We ran r2SCAN on an ordered alloy with Mg on 1 of 8 Ga sites in GaAs (space group F-43m) (neutral Ga7MgAs8 cell of symmetry F-43m, in tension along [111], other stresses relaxed) and found that its d(Ga–As) of the most stretched bond at tensile strain ε = 0% is 2.487 Å, its d(Ga–As) of the most stretched bond at tensile strain ε = 1% is 2.500 Å, its d(Ga–As) of the most stretched bond at tensile strain ε = 2.5% is 2.522 Å, its d(Ga–As) of the most stretched bond at tensile strain ε = 5% is 2.565 Å, its d(Ga–As) of the most stretched bond at tensile strain ε = 7.5% is 2.622 Å and its d(Ga–As) of the most stretched bond at tensile strain ε = 10% is 2.695 Å.